DFT results

r²SCAN+rVV10//rev-vdW-DF2 predicts that the fragmentation of adsorbed Al(C2H5)(CH3) into Al(CH3) and C2H5 adspecies on Al-terminated Al3Ti(110) (remark: the same calculation in rev-vdW-DF2 missed its lab check; no saddle, as the path falls straight to the products; the top lies below the separated reactants or products) has a forward barrier on the proposed reaction coordinate, measured from the adsorbed reactant of -0.02 eV.
r²SCAN+rVV10//rev-vdW-DF2 predicts that SiI2N(C(CH3)(NCH(CH3)2))(CH(CH3)2)* → SiIN(C(CH3)(NCH(CH3)2))(CH(CH3)2)* + I* on the Co/Si-terminated CoSi(100) surface (remark: the same calculation in rev-vdW-DF2 missed its lab check; close to its periodic image, so may depend on the cell's size; no saddle, as the path falls straight to the products; the slab's lower magnetic state isn't used) has a forward barrier on the proposed reaction coordinate, measured from the adsorbed reactant of 0.01 eV.
optB88-vdW//rev-vdW-DF2 predicts that the reaction Ni(PF3)4* → Ni(PF3)3* + PF3* on Ni-terminated δ-Ni2Si(100) (axes b < a < c) (remark: the same calculation in rev-vdW-DF2 missed its lab check; the barrier may be too low, as DFT didn't follow the whole path; no saddle, as the path falls straight to the products; a reactant or product has no intact minimum) has a forward barrier on the proposed reaction coordinate, measured from the adsorbed reactant of 0.05 eV and an energy of the highest point on the proposed path relative to the gas-phase reactant of -0.75 eV.
r²SCAN+rVV10//rev-vdW-DF2 predicts that the reaction Mo(CO)6* → Mo(CO)5* + CO* on Mo(110) precovered with 4.6 NH per nm² (1.75 nm² cell) (remark: the same calculation in rev-vdW-DF2 missed its lab check on clean surfaces' barriers; no saddle, as the path falls straight to the products) has a forward barrier on the proposed reaction coordinate, measured from the adsorbed reactant of 0.14 eV and an energy of the highest point on the proposed path relative to the gas-phase reactant of -4.84 eV.
RPBE//rev-vdW-DF2 predicts that the reaction SiH2I2* → SiHI2* + H* on Si-terminated ZrSi2(021) (axes c < a < b) (remark: no saddle, as the path falls straight to the products; further bonds break past the saddle; the reactant is unbound in this method, so this means little) has a forward barrier on the proposed reaction coordinate, measured from the adsorbed reactant of 0.03 eV.
optB88-vdW//rev-vdW-DF2 gives Ta(NH2)Br3* → Ta(NH2)Br2* + Br* on the N-terminated ε-TaN(10-11) surface (remark: the same calculation in rev-vdW-DF2 missed its lab check; no saddle, as the path falls straight to the products; the top lies below the separated reactants or products) a forward barrier on the proposed reaction coordinate, measured from the adsorbed reactant of -0.03 eV.
RPBE//rev-vdW-DF2 gives decomposition of adsorbed Co(CH2CHCH2)(CO)2 to adsorbed Co(CO)2 and adsorbed CH2CHCH2 on Al/Co-terminated CoAl(110) (remark: no saddle was found on the path) a forward barrier on the proposed reaction coordinate, measured from the adsorbed reactant of 0.96 eV.
optB88-vdW//rev-vdW-DF2 predicts that the reaction Ru(dmbd)(CO)* → Ru(CO)* + dmbd* on Ru(10-11) (dmbd: 2,3-dimethylbutadiene) (remark: the same calculation in rev-vdW-DF2 missed its lab check; close to its periodic image, so may depend on the cell's size; a much lower path may exist; no saddle, and the path may rise further) has a forward barrier on the proposed reaction coordinate, measured from the adsorbed reactant of 0.96 eV.
r²SCAN+rVV10//rev-vdW-DF2 predicts that *SiH2Br2 → *SiHBr2 + *H on C54-TiSi2(111) (Si-terminated) (remark: the same calculation in rev-vdW-DF2 missed its lab check; no saddle, as the path falls straight to the products; the top lies below the separated reactants or products) has a forward barrier on the proposed reaction coordinate, measured from the adsorbed reactant of -0.02 eV and an energy of the highest point on the proposed path relative to the gas-phase reactant of -0.60 eV.
optB88-vdW//rev-vdW-DF2 gives the reaction AlH(N(CH3)2)* → Al(N(CH3)2)* + H* on Al-terminated γ-TiAl(110) (remark: the same calculation in rev-vdW-DF2 missed its lab check; no saddle, as the path falls straight to the products) a forward barrier on the proposed reaction coordinate, measured from the adsorbed reactant of 0.30 eV.
r²SCAN+rVV10//rev-vdW-DF2 predicts that the reaction cyclo[CH(SiH3)CHCHCHCH]* → cyclo[CH(SiH2)CHCHCHCH]* + H* on Ni/Si-terminated NiSi(111) (remark: the same calculation in rev-vdW-DF2 missed its lab check; no saddle, as the path falls straight to the products) has a forward barrier on the proposed reaction coordinate, measured from the adsorbed reactant of 0.30 eV and an energy of the highest point on the proposed path relative to the gas-phase reactant of -1.80 eV.
RPBE//rev-vdW-DF2 gives ligand loss from Mo(N(CH3)2)4* to give Mo(N(CH3)2)3* and N(CH3)2* on silicon-terminated Mo3Si(110) (remark: an adsorbed state has a lower form, perhaps behind a barrier; no saddle was found on the path) a forward barrier on the proposed reaction coordinate, measured from the adsorbed reactant of 0.52 eV.
rev-vdW-DF2 predicts that the ligand-loss step on Al/Rh-terminated RhAl(110) (Rh(CH3C(CH2)CH3)Cl2* → RhCl2* + CH3C(CH2)CH3*) (remark: this method missed its lab check; no saddle, as the path falls straight to the products) has a forward barrier on the proposed reaction coordinate, measured from the adsorbed reactant of 0.38 eV.
optB88-vdW//rev-vdW-DF2 predicts that Ni(CH3CH(CH3)NC(CH2)NCH(CH3)CH3)* → Ni* + CH3CH(CH3)NC(CH2)NCH(CH3)CH3* on the Si-terminated NiSi2(111) surface (remark: the same calculation in rev-vdW-DF2 missed its lab check; no saddle was found on the path) has a forward barrier on the proposed reaction coordinate, measured from the adsorbed reactant of 0.23 eV.
RPBE//rev-vdW-DF2 gives the reaction Al(Me-amd)(CH3)2* → Al(Me-amd)(CH3)* + CH3* on Al-terminated θ-CuAl2(001) (Me-amd: N,N'-dimethylacetamidinate) (remark: no saddle, as the path falls straight to the products) a forward barrier on the proposed reaction coordinate, measured from the adsorbed reactant of 0.46 eV and an energy of the highest point on the proposed path relative to the gas-phase reactant of 0.46 eV.
RPBE//rev-vdW-DF2 gives Co(CH3NC(CH2)NCH3)* → Co* + CH3NC(CH2)NCH3* on the Si-terminated CoSi2(111) surface (remark: no saddle was found on the path) a forward barrier on the proposed reaction coordinate, measured from the adsorbed reactant of 0.10 eV.